Simulation summary

B20 rhodium germanide; r²SCAN; bulk modulus: 96 GPa
Y4CuTe3 (Cmmm); r²SCAN; volume: 28.2 Å³/atom
AgHgPO4 (Fdd2), Cu on Hg's site; r2SCAN, against HSE06's band edges; defect's donor level, below the conduction-band bottom: 1.59 eV; defect's acceptor level, above the valence-band top: 1.79 eV; defect's deepest level, from the nearer band edge: 0.28 eV
CuAuAl2O4 (P-6m2), (11-20) facet; r²SCAN; surface energy: 1.46 J/m2
GaAlAsP (I212121), (012) surface; r²SCAN; surface energy: 0.88 J/m2
Ruddlesden-Popper Ca3Ti2O7; r2SCAN+rVV10; magnetic moment: 0.00 μB/atom
ZrGe3 (Cmcm); r2SCAN+rVV10; bulk modulus: 111 GPa
NaAlO2 (Pna21); r2SCAN+rVV10; shear modulus: 46 GPa; Young's modulus: 117 GPa
BaTeO4 (P21/c); r²SCAN; formation energy: -1.95 eV/atom
Pt12Si5 (I4/m), (110) facet; r²SCAN; work function: 5.10 eV
Ca3Rh2Bi3 (Cmcm); r²SCAN; shear modulus: 29 GPa; Young's modulus: 75 GPa
Na7Sr8Mn8AgH48 (Cm); r²SCAN; bulk modulus: 36 GPa